Cd4BeTe5 in I-4, wavelength: 867 | HSE06 with independent particles, at long wavelengths | HSE06 independent-particle refractive index in the long-wavelength limit 2.61 | long-wavelength birefringence in the independent-particle approximation with HSE06 bands 0.013
chalcopyrite-type CuPN2, wavelength: 589 | HSE06 with independent particles, at long wavelengths | HSE06 independent-particle refractive index in the long-wavelength limit 2.24 | long-wavelength birefringence in the independent-particle approximation with HSE06 bands 0.013
GaSiO3 in P1, wavelength: 248 | HSE06 with independent particles, at long wavelengths | HSE06 independent-particle refractive index in the long-wavelength limit 1.69 | long-wavelength birefringence in the independent-particle approximation with HSE06 bands 0.083